Simulation summary

K2Ca(CO3)2 in R-3m; HSE06; theoretical E$_{g}$ (direct) 6.18 eV; mass per unit volume 2.56 g/cm³ [measured: density = 2.61 g/cm³ (bütschliite, X-ray density)]
Co$_{2}$UO$_{6}$ in P$\bar{3}$1m, No. 162; HSE06; theoretical E$_{g}$ (direct) 2.50 eV
RbBa$_{2}$SbS$_{5}$ in I4/mcm, No. 140; HSE06; theoretical E$_{g}$ (direct) 1.53 eV
Ca$_{2}$SnS$_{4}$ in Cmmm, No. 65; HSE06; theoretical E$_{g}$ (direct) 2.06 eV
Zn3SiAs2Te2 in C2; HSE06; theoretical E$_{g}$ (direct) 1.66 eV
KBr$_{2}$F in Pmc2$_{1}$, No. 26; r2SCAN; theoretical E$_{g}$ (direct) 2.17 eV
ThRhBi in P63mc; HSE06; theoretical E$_{g}$ (direct) 0.25 eV
AsTeI in R3m, No. 160; HSE06+D3; theoretical E$_{g}$ (direct) 1.49 eV; mass per unit volume 6.10 g/cm³; energy above the lowest-energy combination of other phases 13 meV atom⁻¹